Computed values

| Crystal | Case | Theory | Remark | Result |
|---|---|---|---|---|
| dimerized Si(100)-(2×1), θ(H) = 1 ML, one H on every dimer atom | reaction Si-H* + MoO2Cl2 → Si-MoO2Cl* + HCl (ligand exchange on a hydrogen-ended surface), lateral cell area of 1.18 nm² | transition-state theory on RPBE//r2SCAN+rVV10 | not checked against measurements | log10 of the rate of crossing the barrier in s⁻¹ (from the gas at 1 Torr, per free site, 100 °C) -24.2; log10 of the rate of crossing the barrier in s⁻¹ (from the gas at 1 Torr, per free site, 200 °C) -18.9; log10 of the rate of crossing the barrier in s⁻¹ (from the gas at 1 Torr, per free site, 300 °C) -15.3; log10 of the rate of crossing the barrier in s⁻¹ (from the gas at 1 Torr, per free site, 400 °C) -12.8 |
| oxygen vacancy in TiN(001)/a-HfO2/TiN(001) stack with 5.2 extra O atoms per nm² | interface 1, a-HfO2 side, 9.7 Å from the electrode's surface plane, site bonded to 4 Hf, 8.6×10¹³ /cm² | DFT (r2SCAN) | one site in one model; only metastable here | charge state at the electrode's Fermi level 2 e; number of Bader electrons that the electrode gains from the defect 0.65; shortest distance across the vacancy, Hf-Hf 3.37 Å |